First-principles data

At the r2SCAN level, ordered Y₃In₀.₅Al₀.₅N₄ (C2/m) (-0.75% uniaxial strain along [100]) shows a volume of 13.5 Å³ per atom.